DFT results

| compound | space group | system | functional | result |
|---|---|---|---|---|
| RhAuCd2In2 | P4/mmm | 4 + 4 superlattice | HSE06 | formation energy from the elements -0.3 eV per atom |
| Nb2Mo5W5 | P2/c | 2 + 2 superlattice | PBEsol | B0 281 GPa |